Computed values

Calculations on Ir2CuZn (space group P4mm) (-0.75% uniaxial strain along [100]) with PBEsol yield a DOS near E_F (about ±0.2 eV) of 0.692 states/eV per atom, a Fermi velocity averaged over the Fermi surface of 3.668 10⁵ m/s, a strain energy E_s of 0.566 meV per atom and a uniaxial stress (+ tensile, − compressive) of -2.150 GPa.